PET-MAD, on structures that it relaxed and DFT didn't gives the ZrScN₂ (101̄4) surface (space group No. 166) (remark: on (10−14), with the saddle 0.47 eV below the gas) an activation energy for dissociative chemisorption of H₂O(g) (ML potential energies and geometries) of 0.00 eV.